{"formula": "CsRbMgSe2", "sg": "I-4m2", "xc": "HSE12", "strong-absorption onset (α = 10 μm⁻¹) [eV]": 3.384, "spectral reflectance at 589 nm [%]": 13.61, "real part of the complex refractive index at 589 nm": 2.169, "k at 589 nm": 0.000, "real part of the complex refractive index at 193 nm": 1.506, "k at 193 nm": 1.177}
{"formula": "Ba2AuTlO4", "sg": "P4/mmm", "xc": "rMGGAC", "strong-absorption onset (α = 10 μm⁻¹) [eV]": 3.256, "spectral reflectance at 589 nm [%]": 16.49, "real part of the complex refractive index at 589 nm": 2.367, "k at 589 nm": 0.023, "real part of the complex refractive index at 193 nm": 1.791, "k at 193 nm": 0.954}